At the r2SCAN level, Co1 Ni3 Si4 (Pm) (at 8 GPa) shows an electronic density of states near the Fermi level (within about 0.2 eV) of 0.266 states/eV per atom.

According to r2SCAN, L11 PtCu (+2% uniaxial strain along [0001]) has an electronic density of states near the Fermi level (within about 0.2 eV) of 0.400 states/eV per atom and an average vF of 8.134 10⁵ m/s.